- Mg<sub>3</sub>TeSe<sub>2</sub> (space group Cc): r2SCAN+rVV10 net magnetic moment 0.0 μB per atom
- SmF3 (space group Pnma): DFT-r2SCAN (remark: 4f moments left out) net magnetic moment 0.0 μB per atom